At the DFT-r2SCAN level, Zn4SnGeO8 (space group C2/m) shows an effective mass of electrons of 0.25 m_0.
At the r²SCAN+D3(BJ) level, cubic YOH (space group F-43m) shows a mean electronic dielectric constant ε_∞ of 4.394, a mean long-wavelength refractive index of 2.096 and an extraordinary minus ordinary refractive index of 0.000.
According to DFT (LDA), chalcopyrite cadmium tin phosphide (space group I-42d) has a volume per atom of 24.8 Å3/atom.
At the DFT-r2SCAN level, Ti2Se3 (space group R-3c) (+0.5% biaxial strain parallel to (0001)) shows a lattice parameter along the a axis of 6.427 angstrom, a c-axis lattice parameter of 17.49 angstrom, a density ρ of 5.297 g/cc, an average nearest-neighbor distance of 2.551 angstrom, a shortest center-to-vertex distance in the Ti coordination polyhedron of 2.551 angstrom and a largest Ti–ligand distance in the first coordination shell of 2.790 angstrom.
At the DFT-PBEsol level, Ba2TiSnO6 (space group Fm-3m) shows a theoretical minimum vertical band gap of 3.033 eV.
According to DFT-r2SCAN, Cs2CaS2O8 (space group R-3m) has a formation energy of -2.16 eV/atom.
According to WC, CaAuCu4 (space group F-43m) has a volume per atom of 14.7 Å3/atom.
At the DFT-PBEsol level, MnNi5 (space group P4/mmm) (remark: not the ground state) shows a second-order elastic constant C13 of 156.6 GPa, a second-order elastic constant C33 of 307.3 GPa, a second-order elastic constant C44 of 159.1 GPa, a highest spin moment of any atom of 0.662 μB, a Poisson's ratio (Hill) of 0.260 and a polycrystalline longitudinal elastic wave velocity v_l of 6.169 km s⁻¹.